Computed values

With hybrid DFT (HSE06), we obtain for the (001) surface of NiAu6Cu5 (space group Immm) (6.0 Å film) (remark: doubtful) a work function Φ of 4.75 eV. With hybrid DFT (HSE06), we obtain for a (10-10)-oriented surface of rhombohedral InTeS$_{2}$ (space group R-3m) (t$_{film}$ = 4.4 Å) a calculated electronic band gap of 0.00 eV. With WC, we obtain for a (010)-oriented surface of orthorhombic Ag$_{2}$ClBr (space group Fmm2) (t$_{film}$ = 5.9 Å) (remark: doubtful: it includes the strain energy of another functional's geometry) a surface energy per unit area of 0.16 J/m². Calculations on a magnesium atom occupying a molybdenum lattice site (MgMo) (site 1 of 2) in α-NiMoO$_{4}$ (substitution level 1/4) with N12 yield a net spin magnetisation per cell of 6.001 μB and a maximum local spin moment of 1.450 μB. With DD-RSH-CAM, we obtain for a manganese atom occupying a tungsten lattice site (MnW) in scheelite-type BaWO$_{4}$ (substitution level 1/4) (remark: doubtful) a calculated maximum bandgap in the neighbourhood of the Fermi energy of 3.090 eV. With hybrid DFT (HSE06), we obtain for a (001)-oriented surface of orthorhombic RbI$_{3}$ (space group Pnma) (t$_{film}$ = 14.7 Å) a calculated electronic band gap of 2.91 eV. With DFT (PBEsol), we obtain for triclinic Ba$_{4}$ZnHgAsP$_{3}$ (space group P1) a m$_{e}$* of 0.15 m_0. Calculations on rhombohedral Ti$_{6}$Co$_{7}$ (space group R-3m) with DFT (PBEsol) yield a cell volume per atom of 12.5 Å^3/atom. Calculations on a neutral Ag vacancy (next to 2 O) in Ag2In2SO3 (space group Pm) (32-atom cell, from the pure elements) with PBEsol+D3 (remark: doubtful: it includes the strain energy of another functional's geometry) yield a formation energy E$_{f}$ of 0.80 eV. Calculations on hexagonal HfTiN$_{2}$ (space group P6$_{3}$/mmc) with optB88-vdW yield an electronic DOS in a window of about ±0.2 eV centered on the Fermi energy of 0.060 states/eV per atom. Calculations on rhombohedral NbV$_{2}$B$_{6}$ (space group R-3m) with rSCAN yield an electronic DOS in a window of about ±0.4 eV centered on the Fermi energy of 0.426 states/eV per atom. Calculations on cubic V$_{6}$IrAl (space group Pm-3) with r2SCAN+SOC yield an electronic DOS in a window of about ±0.4 eV centered on the Fermi energy of 0.879 states/eV per atom. With DFT (PBEsol), we obtain for orthorhombic BaHfF$_{6}$ (space group Cmme) (remark: doubtful: two programs disagree under PBEsol) a cell volume per atom of 14.8 Å^3/atom. With DFT (PBEsol), we obtain for a neutral native arsenic interstitial (As$_\text{i}$) in rhombohedral In$_{2}$Ga$_{5}$PAs$_{6}$ (space group R3m) (supercell size: 42 atoms) (remark: doubtful: it relaxed to a cell whose proportions differ from the given one's by over 8%) a net spin magnetisation per cell of 0.353 μB and a maximum local spin moment of 0.044 μB. With DFT (PBEsol), we obtain for a niobium atom occupying a hafnium lattice site (NbHf) in tetragonal HfTi$_{4}$C$_{2}$N$_{3}$ (space group I4mm) (substitution level 1/5) a ΔE$_{sub}$ of 1.12 eV. With MN12-SX, we obtain for A15 V3Si (space group Pm-3n) an electronic DOS in a window of about ±0.4 eV centered on the Fermi energy of 0.863 states/eV per atom. With DFT (PBEsol), we obtain for tetragonal TiRh an electronic DOS in a window of about ±0.4 eV centered on the Fermi energy of 1.140 states/eV per atom. With DFT (r2SCAN), we obtain for P substituting for Se (site 1 of 3) in CdHgSeTe (space group P3m1) (1 in 9) a unit-cell parameter a of 4.478 Å, a lattice parameter c of 21.99 Å, a ⟨d$_{NN}$⟩ (dopant site, 4-fold coordination) of 2.486 Å and a relative change in volume per atom of -1.254 %. With DFT (r2SCAN), we obtain for a neutral Pt vacancy (site 2 of 6) in W3Pt11 (space group Pm) (28-atom cell) an electronic DOS in a window of about ±0.4 eV centered on the Fermi energy of 0.662 states/eV per atom. Calculations on antiperovskite Sr3NSb (space group Pm-3m) with PET-MAD-S 1.6 (machine-learned potential) yield a cell volume per atom of 27.8 Å^3/atom. Calculations on a neutral Te vacancy in SrAg2Te2 (space group I4/mmm) (25-atom cell, from the pure elements) with r2SCAN+D3(BJ) (remark: doubtful: it includes the strain energy of another functional's geometry) yield a formation energy E$_{f}$ of 2.14 eV. With hybrid DFT (HSE06), we obtain for a neutral native silicon interstitial (Si$_\text{i}$) in X2-Sc$_{2}$SiO$_{5}$ (supercell size: 32 atoms) a calculated HOMO-LUMO energy gap ΔE$_{HL}$ of 2.299 eV. Calculations on rhombohedral Ca$_{2}$AlGa$_{3}$B$_{4}$O$_{14}$ (space group R3) with SCAN (remark: doubtful: it includes the strain energy of another functional's geometry) yield a ΔE$_{mix}$ vs. R-3c CaAl$_{2}$B$_{2}$O$_{7}$ and R-3c CaGa$_{2}$B$_{2}$O$_{7}$ of -0.133 meV/atom. With DFT (r2SCAN), we obtain for CoRh2Se4 (space group Fd-3m) a cell volume per atom of 18.5 Å^3/atom.